gaseous ScCp2H (name: bis(cyclopentadienyl)hydridoscandium) was studied in ωB97M-V//ωB97X-D3(BJ), where its Sc 3d component of the MO hosting the attached electron after geometry relaxation of the anion equals 62 %, its C 2p component of the MO hosting the attached electron after geometry relaxation of the anion equals 12 %, its Sc 4s component of the MO hosting the attached electron after geometry relaxation of the anion equals 12 %, its share of the attached electron's orbital in the relaxed anion not accounted for by the isolated atoms' occupied shells equals 13 % and its RMS radius of the excess-electron orbital in the relaxed anion equals 1.8 Å.